PBE+D3(BJ) gives BiSbSeTe₂ in C2/m an avg. interlayer spacing of 9.837 angstrom.
rVV10 gives AgBP₂S₆ in C2 an avg. interlayer spacing of 6.373 angstrom.
PBE+D3(BJ) gives Hf2TiS6 in C2/m an avg. interlayer spacing of 5.692 angstrom.
PBE+D3(BJ) predicts that SSeSn in P2₁/m has an avg. interlayer spacing of 5.926 angstrom.
rVV10 gives Br₂GeI₂Pb in P2/m an avg. interlayer spacing of 6.619 angstrom.